{"compound": "m-ZrO2", "system": "chlorine–scandium defect pair (Cl_O–Sc_Zr), ground-state structure at each charge state q", "method": "hybrid DFT (HSE06)", "remark": "its two charges lie on unlike sites or axes; it may have changed its form; not checked against measurements", "(+2/0) charge transition level above the VBM at -2% biaxial strain in the (001) plane [eV]": 0.957}